Simulation summary

- TiMg30CaO32 (P4/mmm, tetragonal): r²SCAN+U density ρ 3.63 g cm⁻³, ΔE vs. competing phases 32 meV per atom
- Lu3Au3Sb4 (I-43d): r²SCAN+rVV10 net magnetization 0.0 μ_B/atom
- Li2NaAs (Pnma, orthorhombic): r²SCAN net magnetization 0.0 μ_B/atom
- ZnMgAsI (R-3m, rhombohedral), temperature: 900, bands: hse06, carriers: electrons, doping: 19: strained cells' stresses (r²SCAN) longitudinal elastic modulus (AMSET input) 40 GPa
- AlAgGe2As4 (I-4, tetragonal): r²SCAN electronic part of the relative permittivity at the r²SCAN level 16.66
- gallium antimonate (GaSbO4) (P-42_1m, tetragonal): HSE06 computed band gap 3.1 eV
- SrNd3Te4 (Pm-3m): r²SCAN (remark: 4f moments left out) net magnetization 0.0 μ_B/atom
- Zn2Ge3O8(100) slab (P4_332, cubic): r²SCAN (remark: may be polar) surface energy σ 1.8 J/m²